Calculated properties

At the MN12-SX level, alpha-quartz GeO2 (P3121) shows an effective mass of electrons of 0.44 m_0.
At the LDA level, MgPb2Zn3Te6 (Pmm2) (remark: doubtful) shows an effective mass of electrons of 0.27 m_0.
At the HSE06 level, SrB2S4 (R-3) (+3% biaxial strain in the (0001) plane) (remark: doubtful) shows an effective mass of electrons of 1.38 m_0.
At the HSE06 level, LiVRhTl (F-43m) shows an effective mass of electrons of 4.77 m_0.